Crystal  Symmetry  System  Functional  Remark  Result
clean C54-TiSi2(001) surface  -  MoOCl4 adsorbed, A = 1.57 nm², P = 10 Pa  transition-state theory on optB88-vdW//r²SCAN+rVV10  not checked against measurements; a lower, reacted state exists; the slab has a lower form  lg θ_eq for molecular adsorption at 250 °C, with no reactions considered 0.0
O2 adsorbed on the N/Ti-terminated TiN(100) surface  -  -  detailed balance with unit sticking on rev-vdW-DF2  this method missed its lab check on binding energies  log10 k_des (s⁻¹) at 200 °C -14.8; log10 k_des (s⁻¹) at 300 °C -9.3; log10 k_des (s⁻¹) at 400 °C -5.5
wurtzite GaN  P63mc  B on Ga's site next to a vacancy of Ga, charge -2, spin 1/2, about C1 symmetry, nucleus: N with 1 B at 1.66 Å and 3 Ga at 1.99 to 2.00 Å, 2.5 Å from the atom with the most spin  r²SCAN on HSE06 geometries  -  C_Q(¹⁴N) 0.78 MHz; site spin magnetisation (Voronoi-cell integration) 0.073 electrons
isolated neutral Zn–Ga atom pair  -  different orbitals for different spins, lowest state found  scalar-relativistic r²SCAN  -  net number of unpaired spins at a separation of 0.25 Å 1; net number of unpaired spins at a separation of 0.3 Å 1; net number of unpaired spins at a separation of 0.35 Å 3; net number of unpaired spins at a separation of 0.4 Å 3; net number of unpaired spins at a separation of 0.45 Å 1; net number of unpaired spins at a separation of 0.5 Å 3
non-crystalline InGaZnO4 carrying 6.9 OH per nm² of surface  -  N atom (in C6H18N3Ti; bonded to 2 C and Ti; one of 2 alike) of the adsorbed product of the step O-H* + Ti(NMe2)4 → O-Ti(NMe2)3* + HNMe2, at a coverage of 0.86/nm²  PBEsol ΔSCF on r²SCAN+rVV10 geometries  not checked against measurements; one small patch, and a learned potential made the glass; the surface is metastable, as it has a lower form; the product may have lower forms  N 1s CLS vs. N bonded to 2 C and Ti in gaseous tetrakis(dimethylamido)titanium(IV) -0.73 eV
a-In-Zn-O (cation ratio In:Zn = 1:1)  -  Zn atom (bonded to 4 O; 2.88 Å from the defect) at interstitial H (charge -1; as a hydroxyl; nearest metals Zn at 2.4 Å, Zn at 2.6 Å, Zn at 2.7 Å, Zn at 2.7 Å and Zn at 2.9 Å)  r2SCAN meta-GGA  not checked against measurements; a learned potential made the glass; it may ionize in a larger cell; metals trap two of the electrons, and in HSE06 such forms are almost never as stable as charge +1; includes a lasting rearrangement of the glass; without the cell's charged background, about 0.2 eV higher per unit of positive charge; with the core hole its sign may differ  Zn 1s XPS binding energy shift (initial-state approximation) referenced to the mean of all Zn sites in the defect-free film 0.04 eV; initial-state contribution to the Zn 1s binding energy shift, referenced to the same atom with no defect present 0.20 eV
amorphous Si2N2O  -  reaction Si-N + NH3 → Si-NH2 + H-N of one molecule with one Si-N bond, at one 1.69 Å bond picked as typical, with the attacked Si bonded to 1 O and 3 N, and the leaving N to 3 Si at angles of 90° and 156° to the bond  PBE0-D3(BJ) on r²SCAN+rVV10 geometries  barely checked against measurements; a learned potential made the glass; probably about 0.2 eV too low, to judge by coupled cluster on molecules; the attacked bond doesn't fully break; a higher saddle may lie on the way  ΔE‡ (relative to the separated gas molecule and glass) 2.36 eV; activation barrier ΔE‡ referenced to the molecule's most stable precursor state at the bond 1.54 eV
isolated neutral O–Ag atom pair  -  head-on impact, CM-frame energies, lowest electronic state obtained  scalar-relativistic ωB97M-V  not checked against measurements  r_min(E = 1000 eV) 0.4553 Å; r_min(E = 3000 eV) 0.2951 Å
zinc-blende GaAs  F-43m  Ba on Ga's site, charge -1, Ba relaxed off the site, no free-carrier scattering  PBEsol (partly with r²SCAN force constants) + T-matrix and Boltzmann transport  the same calculation in r2SCAN missed its lab check on dopants that give free carriers; the defect's scattering is probably a little low; from a small supercell, whose images affect the defect strongly; rough, as an atom is too loosely held to be harmonic  threshold defect concentration (10% decrease in lattice thermal conductivity κ_lat, 300 K) 2.3e+18 cm^-3; threshold defect concentration (50% decrease in lattice thermal conductivity κ_lat, 300 K) 3.6e+19 cm^-3
SiBr4/anatase TiO2(101) adsorption system with a bare substrate  -  coverage 0.86 per nm², reacted: split into SiBr3 (on O and Ti) and Br (on Ti), 1 Br-Si bond opened  RPBE-D3//r²SCAN+rVV10  not checked against measurements; other products may be lower  adsorption energy with surface reaction, referenced to the gas-phase molecule (exothermic negative) -1.20 eV
amorphous InGaZnO_x (In/Ga/Zn molar ratio 2/1/2)  -  O atom (bonded to 1 In, 1 Ga and 1 Zn at 1.80 to 2.08 Å), sample 2, generated by quenching, no defect introduced  r²SCAN with semicore states  such values missed their lab check; a learned potential made the glass  ¹⁷O C_Q -5.48 MHz
β-Si3N4(0001) with 6.0 OH and 6.0 NH per nm²  -  reaction O-H* + HfCl4 → O-HfCl3* + HCl (first ligand exchange), 1.50 nm² cell  RPBE//r²SCAN+rVV10  not checked against measurements  E_ads before reaction (negative = bound) 0.29 eV; energy of reaction between isolated reactants and isolated products 1.18 eV; E_rxn at the most stable site found (separated products vs. separated reactants) 0.43 eV; reaction energy ΔE, separated reactants → adsorbed products (before desorption) 1.19 eV; product desorption energy -0.01 eV
gas-phase dissociation Nb(NtBu)H⁻ → Nb(NtBu)⁻ + H  -  -  ωB97M-V//ωB97X-D3(BJ)  not checked against measurements; a ground state's spin is unsure  dissociation energy at 0 K 2.77 eV
3C-SiC  F-43m  N in an interstitial position, 3C polytype, charge 0, spin 1/2, about C2v symmetry, nucleus: Si with 1 N at 1.70 Å and 3 C at 1.85 to 1.90 Å, 2.52 Å from the atom with the most spin, mean of 2 alike  HSE06 hybrid DFT  -  site spin magnetisation (Voronoi-cell integration) 0.021 electrons; s contribution to the site's PAW-sphere spin magnetisation 0.008 electrons; p contribution to the site's PAW-sphere spin magnetisation 0.009 electrons; atomic d spin population ρ_d (PAW sphere) 0.006 electrons
reactant complex of the gas-phase reaction Hf(CH3O)3Cp + SiH3OH → Hf(OSiH3)(CH3O)2Cp + CH3OH  -  singlet; second reactant: a molecular model of a lone silanol, in its smallest model; surface modeled: silica  ωB97X-D3(BJ)  -  distance between the Hf and O atoms whose bond is broken in the reaction 1.97 Å; Mayer bond order (MBO) of the Hf–O bond cleaved during the reaction 1.02; distance between the H and O atoms whose bond is broken in the reaction 0.96 Å; Mayer bond order (MBO) of the H–O bond cleaved during the reaction 0.93; Hf-O bond distance (bond that forms during the reaction) 2.23 Å; Mayer bond order of the Hf–O bond formed in the reaction 0.38
monoclinic HfO2  -  Hf-site As, charge -1, atom: As with 3 O at 1.83 to 1.87 Å, part of the defect  PBEsol ΔSCF on r²SCAN geometries  such values missed their lab check  As 3d core-level binding energy shift relative to substitutional As on the Hf site in charge state +1 -1.67 eV
gaseous RhF2Cl  -  name: chlorodifluororhodium  ωB97M-V//ωB97X-D3(BJ)  the singlet is spin-contaminated, so the true gap is probably about twice this  ΔE(triplet → singlet) excluding zero-point energy 0.34 eV
3-layer MoSe2 slab with the stacking sequence AbA BcB AbA  -  stacking order: bottom → top, anions: uppercase  r²SCAN+rVV10  -  lattice constant a (taken from the isolated layer and kept fixed) 3.302 Å; electrostatic potential difference (vacuum above minus vacuum below) 0.0 mV; 2D polarization P_z (+z upward, normal to the layers) 0.000 pC/m
Ru_3 on the α-cristobalite SiO2(101) surface, surface F concentration 4.9 nm⁻²  -  lowest-energy structure found, unreacted with the surface  rev-vdW-DF2  the same calculation in r2SCAN+rVV10 missed its lab check; rests on an intact structure that is metastable against reacting with the surface  formation energy per atom relative to the bulk metal 4.14 eV; per-atom atomisation energy of the adsorbed cluster into gas-phase atoms, leaving the clean slab 3.02 eV
gaseous Mo(CO)3⁺  -  doublet, cation of: tricarbonylmolybdenum  B2GP-PLYP-D3(BJ)//ωB97X-D3(BJ)  -  electronic energy of the S = 3/2 state relative to the S = 1/2 state 0.34 eV
non-crystalline Al2O3 with 7.2 surface OH groups per square nanometer  -  reaction Hf(OtBu)4 → Hf(OtBu)3* + OtBu* (Hf(OtBu)4 = tetrakis(tert-butoxo)hafnium), surface cell area 2.22 nm²  ωB97M-V//r²SCAN+rVV10  not checked against measurements; one patch of a glass that a learned potential made; other bonds change too; the slab has a lower form  adsorbed-product state energy with respect to the isolated reactants (with annealing of the surface) -2.15 eV
adsorbed SiHSiH on Ru(10-15)  -  -  optB88-vdW//rev-vdW-DF2  the same calculation in rev-vdW-DF2 missed its lab check; an adsorbate has partly split  formation energy w.r.t. SiH4(g) + H2(g) -4.49 eV
dissociation of adsorbed O2 into 2 O adatoms on Rh(111) at an acetylacetonate coverage of 1.9 nm⁻²  -  1.57 nm² cell, acac: acetylacetonate  r²SCAN+rVV10//rev-vdW-DF2  the same calculation in rev-vdW-DF2 missed its lab check on clean surfaces' barriers; the slab's lower magnetic state isn't used  activation barrier relative to the adsorbed reactant 0.17 eV; activation energy of the reverse reaction from the separately adsorbed products 2.88 eV
amorphous InGaZnO_x (In/Ga/Zn molar ratio 4/2/3)  -  Zn atom (bonded to 4 O; 3.16 Å from the defect) at interstitial H (charge +1; as a hydroxyl; nearest metals Zn at 2.3 Å, Zn at 2.6 Å, Zn at 2.7 Å, In at 2.8 Å and In at 2.8 Å)  r2SCAN meta-GGA  not checked against measurements; a learned potential made the glass; without the cell's charged background, about 0.2 eV higher per unit of positive charge; with the core hole its sign may differ  Zn 1s XPS binding energy shift (initial-state approximation) referenced to the mean of all Zn sites in the defect-free film -0.16 eV; initial-state contribution to the Zn 1s binding energy shift, referenced to the same atom with no defect present 0.06 eV
Si  Fd-3m  periodically ordered alloy containing 1 Bi_Si per 16 Si lattice sites, neutral Si15Bi supercell, space group F-43m, (111)[11-2] shear, all other stress components relaxed  DFT (PBEsol)  not checked against measurements; another distortion may set in much earlier; earlier instabilities weren't tested  ideal shear strength (ISS) taken as the first peak in true stress 5.09 GPa; engineering shear strain at peak shear stress 28 %; Δτ_ideal/τ_ideal(pure host) -24.0 %
amorphous InGaZnO_x (In/Ga/Zn molar ratio 1/1/2)  -  H atom (neighbours Zn at 1.64 Å (which has 3 O), Zn at 1.84 Å (4 O); nearest O at 2.31 and 2.56 Å) at an O vacancy holding one H (charge 0; as H on metal; the missing O was bonded to 1 In, 1 Ga and 2 Zn; nearest metals In at 2.0 Å, In at 2.0 Å, Zn at 2.1 Å, Ga at 2.6 Å and Zn at 3.3 Å)  HSE06 on r²SCAN geometries  a learned potential made the glass; it may ionize in a larger cell; this form is never the stable one in HSE06  atomic s spin population ρ_s in the PAW sphere 0.003 electrons
gaseous Mo(C2H4)(CO)5⁻  -  in loosely held pieces, anion of: pentacarbonyl(ethylene)molybdenum  ωB97M-V//ωB97X-D3(BJ)  -  GS spin multiplicity 2
free-standing (101) slab of tetragonal (P42/nmc) ZrO2 with 5 cation layers  -  Miller indices referred to a 3.6 × 3.6 × 5.2 Å cell, 3 NH3 adsorbed per 45 Å² surface cell on each side  r²SCAN+rVV10  not checked against measurements; it may have no barrier to the lower form; only metastable  CN_eff (cation layer 1 from the surface, two-face average) 6.3; CN_eff (cation layer 2 from the surface, two-face average) 6.4; CN_eff (cation layer 3 from the surface, two-face average) 6.4
slab model of the orthorhombic Pbcn Hf0.5Zr0.5O2 (100) surface (free-standing, 4 cation layers)  -  pristine surface, alternating planes of hafnium and zirconium, indexed using lattice parameters 4.9, 5.7 and 5.2 Å  r²SCAN+rVV10  not checked against measurements  tensile surface stress along the 5.21 Å in-plane lattice vector (compression negative) -3.64 N/m; surface stress f_⊥ (perpendicular to the 5.21 Å cell edge, positive for tension) -0.61 N/m; magnitude of the surface shear stress along the 5.21 Å cell edge 0.18 N/m
the gas-phase dissociative electron attachment e⁻ + BCl2(Me-amd) → BCl(Me-amd)⁻ + Cl  -  Me-amd: N,N'-dimethylacetamidinato  PBE0-D3(BJ)//ωB97X-D3(BJ)  not checked against measurements  E_th (thermochemical, 0 K) 4.05 eV
reaction TiCl3(O2CH)(g) + e⁻ → TiCl2(O2CH)⁺(g) + Cl⁻(g) + e⁻  -  -  PBE0-D3(BJ)//ωB97X-D3(BJ)  not checked against measurements  E_th (thermochemical, 0 K) 7.97 eV
amorphous InGaZnO_x (In/Ga/Zn molar ratio 4/1/1)  -  O atom (bonded to 3 In and 1 Ga; 2.87 Å from the defect) at an O vacancy holding one H (charge -1; as H on metal; the missing O was bonded to 3 In and 1 Ga; nearest metals In at 1.6 Å, In at 1.7 Å, In at 2.5 Å, In at 3.3 Å and In at 3.4 Å)  LAK on r²SCAN geometries  such values missed their lab check; a learned potential made the glass; it may ionize in a larger cell; metals trap two of the electrons, and in HSE06 such forms are almost never as stable as charge +1  ¹⁷O C_Q -1.92 MHz